Formula, Symmetry, System, Functional, Remark, Result
an intermediate of the gas-phase ligand exchange Ru(EtCp)(dmpd) + AlCl3 → Ru(dmpd)Cl + Al(EtCp)Cl2, -, "singlet, with both the old and the new bonds; dmpd: 2,4-dimethylpentadienyl", ωB97X-D3(BJ), -, d(Ru–C) for the bond broken by the reaction 2.39 Å; bond order (Mayer) of the Ru–C bond broken on going from reactants to products 0.77; d(Al–Cl) for the bond broken by the reaction 2.18 Å; bond order (Mayer) of the Al–Cl bond broken on going from reactants to products 0.82; ruthenium–chlorine distance for the bond that the reaction forms 2.51 Å; ruthenium-chlorine bond order from Mayer analysis for the bond that the reaction forms 0.43
transition state of the gas-phase reaction Ru(EtCp)(dmpd) + Si(NH2)4 → Ru(dmpd)(NH2) + Si(NH2)3(cyclo[C(CH2CH3)CHCHCHCH]), -, "singlet path, step 1 of 2; second reactant: a molecular model of an amino group; surface modeled: silicon nitride; dmpd: 2,4-dimethylpentadienyl", ωB97X-D3(BJ), "another of the model's groups binds in the highest saddle, which may lie too low", d(Ru–C) for the bond broken by the reaction 2.20 Å; bond order (Mayer) of the Ru–C bond broken on going from reactants to products 1.09; d(Si–N) for the bond broken by the reaction 1.90 Å; bond order (Mayer) of the Si–N bond broken on going from reactants to products 0.82; ruthenium–nitrogen distance for the bond that the reaction forms 2.11 Å; ruthenium-nitrogen bond order from Mayer analysis for the bond that the reaction forms 0.54
an intermediate of the gas-phase ligand exchange Ru(CH2CHCH2)2(cod) + Al(CH3)3 → Ru(CH2CHCH2)(CH3)(cod) + Al(CH2CHCH2)(CH3)2, -, "singlet, with both the old and the new bonds; cod: 1,5-cyclooctadiene", ωB97X-D3(BJ), -, d(Ru–C) for the bond broken by the reaction 2.15 Å; bond order (Mayer) of the Ru–C bond broken on going from reactants to products 1.77; d(Al–C) for the bond broken by the reaction 2.07 Å; bond order (Mayer) of the Al–C bond broken on going from reactants to products 0.62; ruthenium–carbon distance for the bond that the reaction forms 2.32 Å; ruthenium-carbon bond order from Mayer analysis for the bond that the reaction forms 0.55
intermediate of the gas-phase reaction Ru(C2H5)Cp(CO)2 + Si(OH)(OSiH3)3 → Ru(C2H5)(OH)(CO)2 + Si(OSiH3)3(cyclo[CHCHCHCHCH]), -, "singlet, with both the old and the new bonds; second reactant: a molecular model of a lone silanol; surface modeled: silica", ωB97X-D3(BJ), -, d(Ru–C) for the bond broken by the reaction 2.59 Å; bond order (Mayer) of the Ru–C bond broken on going from reactants to products 0.51; d(Si–O) for the bond broken by the reaction 1.74 Å; bond order (Mayer) of the Si–O bond broken on going from reactants to products 0.95; ruthenium–oxygen distance for the bond that the reaction forms 2.15 Å; ruthenium-oxygen bond order from Mayer analysis for the bond that the reaction forms 0.28
transition state of the gas-phase reaction Ru(dmpd)2 + Si(NH2)4 → Ru(dmpd)(NH2) + Si(NH2)3(CH(C(CH2)(CH3))2), -, "singlet path; second reactant: a molecular model of an amino group; surface modeled: silicon nitride; dmpd: 2,4-dimethylpentadienyl", ωB97X-D3(BJ), "another of the model's groups binds in the highest saddle, which may lie too low", d(Ru–C) of the breaking bond 2.47 Å; order of the breaking ruthenium-carbon bond from Mayer analysis 0.31; d(Si–N) of the breaking bond 1.78 Å; order of the breaking silicon-nitrogen bond from Mayer analysis 0.96; r(Ru–N) for the bond being formed 2.15 Å; Mayer bond order of the developing ruthenium–nitrogen bond 0.44
product complex of the gas-phase protolysis RuCp2 + CH3SH → Ru(CH3S)Cp + CpH, -, singlet, ωB97X-D3(BJ), -, d(Ru–C) for the bond broken by the reaction 2.12 Å; bond order (Mayer) of the Ru–C bond broken on going from reactants to products 2.42; d(H–S) for the bond broken by the reaction 2.49 Å; bond order (Mayer) of the H–S bond broken on going from reactants to products 0.00; ruthenium–sulfur distance for the bond that the reaction forms 2.39 Å; ruthenium-sulfur bond order from Mayer analysis for the bond that the reaction forms 0.87
gas-phase protolysis Ru(EtCp)(dmpd) + HI → Ru(dmpd)I + EtCpH, -, "EtCpH: 1-ethylcyclopentadiene, dmpd: 2,4-dimethylpentadienyl", ωB97X-D3(BJ), -, "Ru–C bond distance (reacting bond, first reactant) 2.18 Å; MBO(Ru–C) for the reacting bond in the first reactant 2.23; Ru Hirshfeld charge (first reactant) 0.34 e; bond distance d(H–I) (reactant 2, reacting bond) 1.61 Å; MBO of the reacting H–I bond in reactant 2 0.99"
the gas-phase reaction Ru(EtCp)(dmpd) + SiH(NH2)3 → RuH(EtCp) + Si(NH2)3(CH(C(CH2)(CH3))2), -, "second reactant: a molecular model of a hydride on nitride; surface modeled: silicon nitride; dmpd: 2,4-dimethylpentadienyl", ωB97X-D3(BJ), -, "Ru–C bond distance (reacting bond, first reactant) 2.13 Å; MBO(Ru–C) for the reacting bond in the first reactant 2.96; Ru Hirshfeld charge (first reactant) 0.34 e; bond distance d(Si–H) (reactant 2, reacting bond) 1.49 Å; MBO of the reacting Si–H bond in reactant 2 0.95; q_Hirshfeld(Si) in reactant 2 0.42 e"
CuAl₂ (copper dialuminide), "I4/mcm, #140", "Ru_Cu + C_i defect complex, θ phase structure, 96-site supercell", r2SCAN, -, Ru–C distance in the lowest-energy configuration found 2.39 Å
gas-phase reaction Ru(C2H5)Cp(CO)2 + Si(O)(OSiH3)2 → Ru(OSi(OSiH3)2(CH2CH3))Cp(CO)2, -, "second reactant: a molecular model of a silanone, which is an Si=O; surface modeled: silica", ωB97X-D3(BJ), -, "Ru–C bond distance (reacting bond, first reactant) 2.13 Å; MBO(Ru–C) for the reacting bond in the first reactant 0.91; Ru Hirshfeld charge (first reactant) 0.33 e"